Simulation summary

An O atom (bonded to 1 In, 1 Ga and 2 Zn at 1.96 to 2.11 Å) in amorphous In-Ga-Zn-O (In:Ga:Zn = 1:2:1) (quenched sample no. 8, free of defects) was studied in r2SCAN meta-GGA (remark: such values missed their lab check; a learned potential made the glass), where its ¹⁷O NMR quadrupolar coupling parameter C_Q equals -1.11 MHz and its quadrupolar asymmetry parameter η_Q equals 0.07.
Within HSE06 on r2SCAN geometries, an O atom (bonded to 2 In and 2 Zn; 2.75 Å from the defect) at interstitial H (charge -1; as H on metal; nearest metals In at 1.9 Å, In at 2.0 Å, Zn at 2.8 Å, In at 2.9 Å and Zn at 3.1 Å) in amorphous In-Zn oxide (In:Zn = 1:2) (remark: such values missed their lab check; a learned potential made the glass; usually not the lowest form at this charge) is found to have a ¹⁷O NMR quadrupolar coupling parameter C_Q of -3.11 MHz.